First-principles data

Task: estimate the revPBE result for Hg3SSeTe (space group No. 44).
Answer: density of states within about 0.2 eV of the Fermi energy 0.413 states/eV per atom

Task: estimate the WC result for antiperovskite Co3AlC (remark: doubtful).
Answer: density of states within about 0.2 eV of the Fermi energy 0.516 states/eV per atom

Task: estimate the PBEsol result for tantalum indium arsenide (TaInAs) (space group No. 5).
Answer: density of states within about 0.2 eV of the Fermi energy 0.465 states/eV per atom

Q: What does PW91 give for Ni2SeO (space group No. 123)?
A: The density of states within about 0.2 eV of the Fermi energy is 0.830 states/eV per atom, the mean magnitude of the group velocity on the Fermi surface is 4.331 10⁵ m/s, the spin polarisation in the vicinity of the Fermi level is -21.98 % and the largest local spin magnetic moment μ_spin is 1.021 μB.